Task: estimate the DFT (PBE) result for Sb substituting for Sn in Sr2TiSnO6 (space group I4/m) (1 in 4).
Answer: a-axis length 5.665 Å, c 8.144 Å, average of the 6 shortest interatomic distances from the doping site 2.098 Å and relative variation of the volume per atom 0.690 %

Task: estimate the DFT-LDA result for Cd1 Mg1 Te2 (space group P3m1).
Answer: a-axis length 4.528 Å and c 7.394 Å